NaI, (110) film, about 11 Å thick, with Li for the outermost Na / HSE06@PBE / calculated smallest direct gap 4.129 eV